Computed values

[LAK on r2SCAN geometries] amorphous InGaZnO4 (cooled at 270 K/ps), Zn atom (bonded to 4 O; 3.54 Å from the defect) at an O vacancy holding two H (charge 0; as two H on metals; the missing O was bonded to 1 In, 1 Ga and 2 Zn; nearest metals Ga at 1.8 Å, Zn at 2.0 Å, In at 2.2 Å, Zn at 2.3 Å and In at 3.6 Å) (remark: such values missed their lab check; a learned potential made the glass): C_Q(⁶⁷Zn) = 25.0 MHz